First-principles data

* polar o-phase (Pca21) Hf0.5Zr0.5O2 (101) film with 8 layers of metal ions and vacuum on both sides, polar axis c, Hf and Zr in alternate planes, 1×2 cell, with 1 × (O²⁻ added on the positive face and O²⁻ taken off on the negative face) per 74 Å² cell: r2SCAN+rVV10 (remark: not checked against measurements) cation layer 1–2 spacing change vs. bulk (layer 1 at the positive polar face) -19.7 %, cation layer 2–3 spacing change vs. bulk (layer 1 at the positive polar face) 8.8 %, cation layer 3–4 spacing change vs. bulk (layer 1 at the positive polar face) -1.5 %, cation layer 4–5 spacing change vs. bulk (layer 1 at the positive polar face) 0.2 %, cation layer 5–6 spacing change vs. bulk (layer 1 at the positive polar face) -0.6 %, cation layer 6–7 spacing change vs. bulk (layer 1 at the positive polar face) 3.7 %